DFT-r2SCAN predicts that La2Pd2Si in C2/c has an avg. Bader vol. (La) of 22.0 Å^3, an avg. Bader vol. (Pd) of 21.9 Å^3 and an avg. Bader vol. (Si) of 23.3 Å^3.

DFT-r2SCAN gives Sc4SnSiC2 in P-6m2 an avg. Bader vol. (Sc) of 10.6 Å^3, an avg. Bader vol. (Sn) of 32.8 Å^3, an avg. Bader vol. (Si) of 28.0 Å^3 and an avg. Bader vol. (C) of 17.7 Å^3.

DFT-r2SCAN predicts that ordered In0.25Ga0.75 in Cmcm has an avg. Bader vol. (In) of 23.2 Å^3 and an avg. Bader vol. (Ga) of 19.4 Å^3.

r2SCAN+U predicts that BaLa2CuO5 in I4cm has an avg. Bader vol. (Ba) of 23.4 Å^3, an avg. Bader vol. (La) of 17.4 Å^3, an avg. Bader vol. (Cu) of 11.2 Å^3 and an avg. Bader vol. (O) of 13.7 Å^3.